Simulation summary

Formula & Case & Functional & Remark & Core-level N 1s binding-energy shift (relative to N bonded to 2 C and Mo in gaseous Mo(NMe2)4) [eV] \\
\hline
dehydrated amorphous SiO2 surface exposing strained silicon atoms and bearing 1.4 free OH groups per square nanometer & N atom (in C6H18MoN3; bonded to 2 C and Mo; one of 3 alike) of reacted Mo(NMe2)4 (split into C6H18MoN3 (on O) and C2H6N (on Si)), 0.69 nm⁻² coverage & PBEsol ΔSCF on r²SCAN+rVV10 geometries & not checked against measurements; one small patch, and a learned potential made the glass; the surface is metastable, as it has a lower form; other products may be lower & 0.25 \\